With PBE0-D3(BJ) on r2SCAN+rVV10 geometries, we obtain for the reaction Si-N + HCl → Si-Cl + H-N of one molecule with one Si-N bond in amorphous Hf2Si2O5N2 (at one 1.7 Å bond picked as typical, with the attacked Si bonded to 2 O and 2 N, and the leaving N to 3 Si at angles of 122° and 123° to the bond) (remark: the same calculation in r2SCAN+rVV10 missed its lab check on reaction energies; a learned potential made the glass; other bonds change too; the search is unsure in glasses with a metal; the molecule splits at another bond first) a reaction energy (from the free gas and the empty glass, negative if favourable) of 2.75 eV. Calculations on the reaction PH2* + H* → PH* + H2(g) (elimination from an adsorbed fragment; the group's H leaves with the other site's H) at two bonded surface atoms (Ge-PH2 and Ge-H) on otherwise H-covered Ge(110) (1.36 nm² cell) with rev-vdW-DF2//r2SCAN+rVV10 (remark: not checked against measurements; the path's product lies well above the lowest) yield a reaction energy (to the separated products) of 1.85 eV, a reaction energy (to the adsorbed products, before desorption) of 1.79 eV and a desorption energy of the gaseous product of 0.06 eV. With rev-vdW-DF2//r2SCAN+rVV10, we obtain for the etch step (*Ge)GeCl3 + *Si-Cl → *Ge-*Si + GeCl4(g), where the two that stay were already bonded before the step (GeCl4 leaving, with a neighbour's Cl; once the site has reacted with 2 HCl) on Si0.5Ge0.5(100)-(2×1), with one Cl on each dimer atom (at the Ge that starts bonded to Cl at 2.15, Cl at 2.15, Cl at 2.16 and Ge at 2.49 Å, whose 2.49 Å bond breaks, 1.22 nm² cell) (remark: r2SCAN+rVV10 missed its lab check on desorption; includes the strain of a crowded layer; may include the relief of strain in an etched pit; one random arrangement of the alloy) a reaction energy (to the separated products) of 1.75 eV. Calculations on the reaction NH3* + Cl* → NH2* + HCl* on Al-terminated D023-ZrAl3(110) with optB88-vdW//rev-vdW-DF2 (remark: not checked against measurements) yield a reaction energy (each species adsorbed separately) of 0.96 eV. Calculations on the reaction Ni(C2H5)Cl* + H* → NiCl* + C2H6* on Al-terminated NiAl(100) with RPBE//rev-vdW-DF2 (remark: this method puts whole depositions too far uphill) yield a reaction energy (each species adsorbed separately) of 0.01 eV. Calculations on the reaction Si-Si + H2S → Si-SH + H-Si of one molecule with one Si-Si bond in amorphous hydrogenated silicon with 10 at.% hydrogen content (simulated as H12Si108) (at one 2.45 Å bond picked for a low product, with the attacked Si bonded to 1 H and 3 Si, and the leaving Si to 4 Si at angles of 109°, 119° and 122° to the bond) with r2SCAN+rVV10 (remark: this method missed its lab check on reaction energies; a learned potential made the glass; some cells of the glass have a lower form; includes a settling of the glass itself) yield a reaction energy (from the free gas and the empty glass, negative if favourable) of -1.95 eV. With HSE06-D3(BJ)//r2SCAN+rVV10, we obtain for the reaction O-H* + GaCl3 → O-GaCl2* + HCl (first ligand exchange) on amorphous InGaZnO4 with 6.9 OH per nm² (1.16 nm² cell) (remark: not checked against measurements; one patch of a glass that a learned potential made) a reaction energy (from the separated reactants to the separated products) of -0.92 eV, a reaction energy (from the separated reactants to the separated products, at the best site found) of -1.01 eV, a reaction energy (from the separated reactants to the adsorbed products, before desorption) of -1.31 eV and a desorption energy of the gaseous product of 0.38 eV. With RPBE//r2SCAN+rVV10, we obtain for the reaction Mg(C5H5)2(g) → MgC5H5* + C5H5* (dissociative adsorption; MgC5H5 goes to the Ga atom and C5H5 to the N atom) at two top atoms that face each other across a trough (bare Ga and bare N) on bare GaN(11-20) (cell cross-section 1.14 nm² parallel to the surface) (remark: not checked against measurements; one fragment hasn't reached its own site) a reaction energy (from the separated reactants to the product) of 1.33 eV.